monoclinic Ga2O3, C-Ca pair (C_{O}–Ca_{Ga}), charge 0, spin 1/2, on the O site with 3 Ga at a mean 1.91 Å and the Ga site with 6 O at a mean 2.00 Å, about C1 symmetry, nucleus: Ca with 5 O at 2.16 to 2.34 Å and 1 C at 2.58 Å, part of the defect, 2.58 Å from the atom with the most spin by r²SCAN on HSE06 geometries (remark: the isotropic part lacks core polarization) -> ⁴³Ca Fermi-contact hyperfine constant -18.9 MHz, anisotropic ⁴³Ca hyperfine constant b (A∥ = a + 2b) -2.64 MHz